Relaxed structures from a DFT study of the reaction SiH3CH3* → SiH2CH3* + H* on Si-terminated Mo3Si(110) precovered with 3.7 N(CH3)2 per nm²

They can include metastable forms and reference structures, such as a clean host or a free molecule. Learned potentials proposed many of the starting structures, and made any amorphous part.

A slab (C10H30Mo48N5Si24), relaxed in rev-vdW-DF2 with the first 32 atoms held:
117
Lattice="11.9807 0 0 -3.9936 11.2955 0 0 0 25" pbc="T T F"
Si 5.99 0 6
Si 9.984 1.412 6
Si 1.997 2.824 6
Si 5.99 4.236 6
Si -1.997 5.648 6
Si 1.997 7.06 6
Si 5.99 8.472 6
Si -1.997 9.884 6
Mo 0.499 0.706 6.865
Mo 3.494 0.706 6.865
Mo -0.499 3.53 6.865
Mo 8.486 3.53 6.865
Mo 4.493 6.354 6.865
Mo 7.488 6.354 6.865
Mo 0.499 9.178 6.865
Mo 3.494 9.178 6.865
Mo 7.987 0.706 7.729
Mo 5.99 2.118 7.729
Mo 3.994 3.53 7.729
Mo 1.997 4.942 7.729
Mo 0 6.354 7.729
Mo -1.997 7.766 7.729
Mo 7.987 9.178 7.729
Mo 5.99 10.589 7.729
Mo 1.498 2.118 8.594
Mo 10.483 2.118 8.594
Mo 6.489 4.942 8.594
Mo 9.485 4.942 8.594
Mo 2.496 7.766 8.594
Mo 5.491 7.766 8.594
Mo -1.498 10.589 8.594
Mo 1.498 10.589 8.594
Si 0.004 0.017 9.431
Si 4.001 1.401 9.446
Si 8.001 2.835 9.435
Si -0.007 4.227 9.443
Si 4.005 5.651 9.44
Si 7.974 7.061 9.448
Si 0.002 8.482 9.443
Si 3.981 9.87 9.437
Mo 9.422 0.618 10.317
Mo 6.558 0.78 10.306
Mo 5.458 3.466 10.337
Mo 2.54 3.582 10.32
Mo 1.465 6.297 10.315
Mo -1.463 6.41 10.314
Mo -2.545 9.118 10.34
Mo 6.542 9.267 10.304
Mo 1.99 0.702 11.141
Mo 0.007 2.109 11.15
Mo 9.968 3.53 11.149
Mo 3.992 7.772 11.146
Mo 7.987 4.94 11.159
Mo 5.995 6.341 11.163
Mo 2.002 9.168 11.162
Mo -0.014 10.589 11.16
Mo 4.437 2.081 12.041
Mo 0.47 4.894 11.998
Mo 3.525 4.991 12.007
Mo 8.454 7.705 12.04
Mo -0.461 7.8 12.003
Mo 7.513 2.188 12.086
Mo 4.45 10.535 12.117
Mo 7.549 10.642 12.082
Si 6.022 0.09 12.666
Si 9.94 1.343 12.675
Si 6.049 8.54 12.665
Si 1.998 2.866 12.849
Si -1.957 5.675 12.825
Si 1.959 7.022 12.842
Si 5.94 4.229 12.868
Si -1.986 9.852 12.863
H 2.92 9.222 14.435
H -0.318 3.169 14.455
H 8.719 3.709 14.464
H 5.654 6.622 14.49
H 0.347 9.86 14.507
N 1.694 2.6 14.554
N 5.923 4.541 14.608
N 10.003 5.369 14.559
N 2.269 7.227 14.568
N -1.747 9.982 14.604
H 3.664 1.983 14.932
H 1.628 5.274 15.023
H -0.748 7.022 14.977
H 8.161 9.962 14.985
H 5.87 2.495 15.1
C 0.399 2.749 15.173
C 9.271 4.303 15.207
C 6.028 5.866 15.193
C 2.901 8.391 15.155
C -0.455 9.912 15.257
H -0.001 1.778 15.533
C 2.729 2.192 15.474
C 2.144 6.12 15.501
H 7.069 6.14 15.458
C -1.375 6.288 15.505
H 3.948 8.183 15.459
C -2.863 9.977 15.531
C 5.959 3.473 15.594
H 9.944 3.628 15.768
H 3.135 5.762 15.843
H 8.552 4.719 15.935
H -0.379 9.014 15.904
H -0.273 10.794 15.9
H 2.441 1.276 16.019
H 0.453 3.431 16.048
H 5.422 5.921 16.117
H -2.147 6.835 16.083
H 2.349 8.719 16.056
H 2.932 2.979 16.229
H 6.902 3.472 16.172
H -0.74 5.743 16.227
H -2.834 9.088 16.194
H -2.855 10.873 16.18
H 5.131 3.584 16.318
H 1.574 6.43 16.397
